DFT-PBEsol run on rhombohedral AlCr₂Se₆V (R3, #146) finished: formation energy = -0.6 eV atom⁻¹
DFT-PBEsol run on NbAsF (Cmmm) finished: formation energy = -1.1 eV atom⁻¹
PBE+U run on orthorhombic CuEuP₂ (Pnma, #62) finished: formation energy = -0.6 eV atom⁻¹
DFT-PBE run on tetragonal CFeO₂Sr (P4/mmm, #123), in the ferromagnetic phase finished: formation energy = -0.8 eV atom⁻¹
DFT-PBEsol run on Sr3Hf2ZrO9 (P4/mmm) finished: formation energy = -3.4 eV atom⁻¹
PET-OMat-S+D3(BJ) (machine-learned potential) run on tetragonal Cu₂GePbSe₄ (I-4, #82) finished: formation energy = -0.2 eV atom⁻¹
PET-OMAD-S (machine-learned potential) run on tetragonal Hg₃S₂Se₂Zn (I4/mmm, #139) finished: formation energy = -0.2 eV atom⁻¹
DFT-PBE run on monoclinic BInNSb (Cm, #8) finished: formation energy = 0.4 eV atom⁻¹
MS2 run on CoRu2NiSi4 (Pm) (remark: doubtful: it includes the strain energy of another functional's geometry) finished: formation energy = -0.4 eV atom⁻¹
DFT (LDA) run on tetragonal MgO₄Sn₃ (P4mm, #99) (remark: doubtful: it includes the strain energy of another functional's geometry) finished: formation energy = -1.8 eV atom⁻¹
DFT-PBEsol run on orthorhombic AlHfLuO₅ (Amm2, #38) finished: formation energy = -3.3 eV atom⁻¹
DFT-PBE run on orthorhombic AlGa₃P₃Sb (Amm2, #38) finished: formation energy = -0.3 eV atom⁻¹